formula; space group; functional; formation energy [eV/atom]
RbNbSBr4; C2; HSE06+D3; -1.24
Al2SbP; I-42d; HSEsol; -0.45